* CaBaHf2O6 (P4/mmm): GGA-PBE electron effective mass 0.49 m_e
* MgLaLuO4 (I4mm), pressurized to 3 GPa: GGA-PBEsol electron effective mass 0.53 m_e
* SnSiO4 (P21/c), uniaxially strained by +2% along [100], zero transverse strain: DFT-LDA electron effective mass 0.29 m_e
* 15R-SiC (R3m), (0001) biaxial strain, ε∥ = +1%, ε⊥ = 0: r²SCAN electron effective mass 0.35 m_e [experimental value: unstrained SiC (15R, R3m): electron mass = 1 m_e]
* MgCd2SeTe2 (P3m1): GGA-PBE electron effective mass 0.08 m_e
* KLiNb2O6 (R3m), under biaxial strain of -0.8% in the (0001) plane: GGA-PBE electron effective mass 1.80 m_e
* Sr3Ti2SnO9 (P4/mmm), +1.2% uniaxial strain along [100]: GGA-PBE electron effective mass 0.65 m_e
* InAlN2 (P3m1): GGA-PBEsol electron effective mass 0.13 m_e
* AlB5N6 (R32): revPBE+D3(BJ) electron effective mass 0.99 m_e
* CdS (P63mc): DFT-LDA electron effective mass 0.12 m_e [experimental value: CdS (phase not stated): electron mass = 0.2 m_e (isotropic)]
* GeSi2N4 (P21/m), under biaxial strain of -1% in the (010) plane: GGA-PBEsol (remark: doubtful) electron effective mass 0.48 m_e
* Hf3ZrO8 (Amm2), +2.25% shear strain between [010] and [100]: GGA-PBE electron effective mass 0.93 m_e
* InScO3 (C2/m), on the lattice of InGaO3: DFT-LDA electron effective mass 0.45 m_e
* CsO (Immm), uniaxial strain ∥ [001]: +1%: GLLB-SC electron effective mass 0.75 m_e
* Al8P7As (R3m): GGA-PBE electron effective mass 0.33 m_e
* perovskite CsCdF3, under biaxial strain of +1% in the (111) plane: DFT-LDA electron effective mass 0.38 m_e
* Al8P3As5 (R3m), +2% biaxial strain in the (0001) plane, other dimensions held: GGA-PBEsol electron effective mass 0.34 m_e
* MgZnO2 (Cm), +1.5% uniaxial strain along [010]: BLYP electron effective mass 0.27 m_e
* HfSiO4 (P-6m2), under biaxial strain of -1.5% in the (0001) plane: r2SCAN+rVV10 electron effective mass 0.67 m_e
* GaAlP2 (Pmc21), [010], [001] shear strain component = +1.12%: GGA-PBE (remark: doubtful) electron effective mass 0.32 m_e
* B2TaNbO8 (I-4m2), uniaxial strain ∥ [110]: +2%: GGA-PBEsol (remark: doubtful: the result may have an error that comes from the set-up or the analysis) electron effective mass 3.32 m_e
* Mg4Ga2O7 (P63/mmc), pressurized to 16 GPa: GGA-PBEsol electron effective mass 0.33 m_e
* Ga3AlO6 (R3): r2SCAN+D4 electron effective mass 0.30 m_e
* ScBN2 (P3m1): revTPSS electron effective mass 0.89 m_e